We ran DFT (r2SCAN) on the Rh5Pt (110) surface in #123 (film thickness 3.8 Å) and found that its surface energy is 2.53 J/m².
We ran DFT (r2SCAN) on the half-Heusler VRuSb (110) surface (film thickness 10.6 Å) and found that its surface energy is 1.83 J/m².
When the (100) surface of La2WO6 in Pmn21 (11.0 Å film) is calculated with DFT (r2SCAN), the surface energy is 1.03 J/m².
We ran DFT (PBEsol) on the CePdSb (11-20) surface in #194 (film thickness 9.1 Å) and found that its surface energy is 1.19 J/m².
We ran r²SCAN+SOC on the Ca2PdIn (110) surface in #123 (film thickness 7.4 Å) and found that its surface energy is 0.79 J/m².
When the (100) surface of ScNiSi3 in Cmmm (5.7 Å film) is calculated with r²SCAN+rVV10, the surface energy is 1.88 J/m².
We ran hybrid DFT (HSE06) on the SrLaPt2P2 (11-20) surface in #164 (film thickness 8.3 Å) (remark: doubtful: it includes the strain energy of another functional's geometry) and found that its surface energy is 1.21 J/m².
We ran DFT (r2SCAN) on the Y2Ni2Cu3 (100) surface in #12 (film thickness 13.2 Å) and found that its surface energy is 1.18 J/m².
When the (100) surface of BaIn2Te4 in I422 (4.2 Å film) is calculated with DFT (LDA) (remark: doubtful: it includes the strain energy of another functional's geometry), the surface energy is 0.29 J/m².
We ran SG4 on the (100) surface of CsTlCu2Cl4 in I222 (18.4 Å film) (remark: doubtful: it includes the strain energy of another functional's geometry) and found that its surface energy is 0.09 J/m².
We ran hybrid DFT (HSE06) on the Sr3PdSn3Bi2 (10-10) surface in #189 (film thickness 14.1 Å) (remark: doubtful: it includes the strain energy of another functional's geometry) and found that its surface energy is 0.36 J/m².
When the Nb4AlB (101) surface in #124 (film thickness 5.8 Å) is calculated with HSE12 (remark: doubtful: it includes the strain energy of another functional's geometry), the surface energy is 2.83 J/m².
We ran DFT (PBEsol) on the (100) surface of Ca2Au2Al in C2/c (14.8 Å film) and found that its surface energy is 0.71 J/m².
We ran HSEsol on the (010) surface of AgCuNiSn in Ama2 (8.9 Å film) (remark: doubtful: it includes the strain energy of another functional's geometry) and found that its surface energy is 1.01 J/m².
We ran HISS+SOC on the Y3CoTe (010) surface in #11 (film thickness 7.8 Å) (remark: doubtful: it includes the strain energy of another functional's geometry) and found that its surface energy is 0.96 J/m².
We ran HISS on the Ti5Zn4Al (110) surface in #123 (film thickness 7.9 Å) (remark: doubtful: it includes the strain energy of another functional's geometry) and found that its surface energy is 1.74 J/m².